Simulation summary

m-zirconia, (Hf_{Zr} + Ti_{Zr}) complex, charge -2, spin 1, about C1 symmetry, nucleus: Zr with 7 O at 1.98 to 2.32 Å, 3.93 Å from the atom with the most spin | DFT-HSE06 (remark: not checked against measurements) | ⁹¹Zr nuclear quadrupole coupling constant (NQCC): -33.2 MHz | asymmetry of the EFG tensor: 0.60
bare (100) face of TiN, surface Ti atom (bonded to 5 N, and to C of the adsorbate; 0.1 Å above the adsorbate-free surface's top heavy atom; one of 2 alike) beside the adsorbed product of the step InMe2* → InMe* + Me* (earlier: InMe3 dissociates at its bond to Me), coverage = 0.86/nm2 | RPBE ΔSCF on r2SCAN+rVV10 geometries (remark: its lab check passed, but had no case like this; the program warned about the relaxation's electronic state; the product may have lower forms) | Ti 2p3/2 relative binding energy (substrate line set to zero): 0.32 eV